Computed values

When Mn on Ga's site next to a vacancy of Ga in wurtzite GaN [P63mc] (charge +1, spin 2, about C1 symmetry, nucleus: Ga with 4 N at 1.93 to 1.97 Å, 6.1 Å from the atom with the most spin) is calculated with PBEsol on HSE06 geometries (remark: a state with opposed spins is lower; the ground state is unsure; the isotropic part lacks core polarization), the isotropic ⁶⁹Ga hyperfine coupling a is -18.9 MHz and the axial ⁶⁹Ga hyperfine coupling b (A∥ = a + 2b) is 0.36 MHz.